Calculated properties

| compound | space group | system | functional | result |
|---|---|---|---|---|
| rhombohedral ordered Mg0.5Cd0.5S | R3m | +1.5% biaxial strain in the (0001) plane, other dimensions held | r2SCAN | E_strained − E_unstrained 4.159 meV per atom; direction-averaged in-plane stress σip (positive for tension) 1.986 GPa |
| cubic ordered Mg0.25Zn0.75Te | P-43m | +1.5% biaxial strain in the (110) plane | PBEsol | E_strained − E_unstrained 3.349 meV per atom; direction-averaged in-plane stress σip (positive for tension) 1.216 GPa |
| orthorhombic ordered Mg0.5Zn0.5S | Pna2_1 | +1% biaxial strain in the (001) plane | PBEsol | E_strained − E_unstrained 1.483 meV per atom; direction-averaged in-plane stress σip (positive for tension) 1.129 GPa |
| rhombohedral ZrSe2 | R-3m | +0.75% biaxial strain in the (0001) plane | rev-vdW-DF2 | E_strained − E_unstrained 1.051 meV per atom; direction-averaged in-plane stress σip (positive for tension) 0.907 GPa |
| cubic ScAgCd2 | Fm-3m | +0.8% biaxial strain in the (111) plane | SevenNet-l3i5 (machine-learned potential) | E_strained − E_unstrained 0.885 meV per atom; direction-averaged in-plane stress σip (positive for tension) 0.865 GPa |
| triclinic Zn3HgW2O8 | P1 | +2.4% uniaxial strain along [001] | PET-MAD-S 1.6 (machine-learned potential) | E_strained − E_unstrained 1.142 meV per atom; applied uniaxial stress (σ > 0 for tension) 1.056 GPa |
| AgCNS | R3m | +0.5% uniaxial strain along [1-100] | r2SCAN | E_strained − E_unstrained 0.014 meV per atom; applied uniaxial stress (σ > 0 for tension) 0.039 GPa |
| rhombohedral AgNO3 | R-3c | +3% shear strain between [0001] and [11-20] | r2SCAN | E_strained − E_unstrained 0.413 meV per atom; tangential stress 0.337 GPa |
| orthorhombic BaSi6N8O | Imm2 | -3.6% biaxial strain in the (001) plane | PBEsol | E_strained − E_unstrained 41.55 meV per atom; direction-averaged in-plane stress σip (positive for tension) -15.95 GPa |
| Ag2GaBSSe3 | P1 | +2% biaxial strain in the (001) plane | PBEsol+D3(BJ) | E_strained − E_unstrained 3.097 meV per atom; direction-averaged in-plane stress σip (positive for tension) 1.257 GPa |
| orthorhombic Y2ScInN4 | Cmmm | -3% uniaxial strain along [010], other dimensions held | rVV10 | E_strained − E_unstrained 12.04 meV per atom; applied uniaxial stress (σ > 0 for tension) -9.534 GPa |
| Cd3ZnS3Te | P3m1 | +3% biaxial strain in the (0001) plane, other dimensions held | Stillinger-Weber (force field) | E_strained − E_unstrained 21.74 meV per atom; direction-averaged in-plane stress σip (positive for tension) 4.227 GPa |
| rhombohedral LaBN2 | R-3m | -2.25% biaxial strain in the (10-10) plane | PBEsol | E_strained − E_unstrained 10.49 meV per atom; direction-averaged in-plane stress σip (positive for tension) -4.474 GPa |
| hexagonal BaMgPH | P6_3mc | -1% biaxial strain in the (0001) plane | PBEsol+D3(BJ)+SOC | E_strained − E_unstrained 1.496 meV per atom; direction-averaged in-plane stress σip (positive for tension) -1.129 GPa |
| rhombohedral In2Al2P3As | R3m | -1.5% biaxial strain in the (0001) plane | GFN1-xTB (tight binding) | E_strained − E_unstrained 4.023 meV per atom; direction-averaged in-plane stress σip (positive for tension) -1.818 GPa |
| Ga5Al3Sb4As4 | Amm2 | +1.5% uniaxial strain along [100] | r2SCAN | E_strained − E_unstrained 1.808 meV per atom; applied uniaxial stress (σ > 0 for tension) 1.480 GPa |
| monoclinic In3AsS3 | Cm | +3% uniaxial strain along [001] | PBEsol | E_strained − E_unstrained 3.405 meV per atom; applied uniaxial stress (σ > 0 for tension) 1.329 GPa |
| cubic K2Te | Fm-3m | +4.5% uniaxial strain along [001], other dimensions held | r2SCAN | E_strained − E_unstrained 6.529 meV per atom; applied uniaxial stress (σ > 0 for tension) 1.033 GPa |
| CdCN2 | R-3m | -1% biaxial strain in the (0001) plane | PET-MAD-S 1.6 (machine-learned potential) | E_strained − E_unstrained 1.055 meV per atom; direction-averaged in-plane stress σip (positive for tension) -1.294 GPa |
| HP3-SiS2 | - | +3.38% shear strain between [110] and [001] | PBEsol | E_strained − E_unstrained 2.494 meV per atom; tangential stress 1.091 GPa |
| rock-salt InAs | Fm-3m | -4.5% uniaxial strain along [110], other dimensions held | GFN1-xTB (tight binding) | E_strained − E_unstrained 17.97 meV per atom; applied uniaxial stress (σ > 0 for tension) -7.045 GPa |
| MoPt2 | Immm | -2% uniaxial strain along [010] | PET-OMAD-S (machine-learned potential) | E_strained − E_unstrained 4.519 meV per atom; applied uniaxial stress (σ > 0 for tension) -4.899 GPa |
| gamma-TeO2 | P212121 | -2.4% uniaxial strain along [100] | r²SCAN+rVV10 | E_strained − E_unstrained 1.791 meV per atom; applied uniaxial stress (σ > 0 for tension) -1.560 GPa |
| beta-GaS | P6_3/mmc | +0.75% uniaxial strain along [0001] | rev-vdW-DF2 | E_strained − E_unstrained 0.047 meV per atom; applied uniaxial stress (σ > 0 for tension) 0.226 GPa |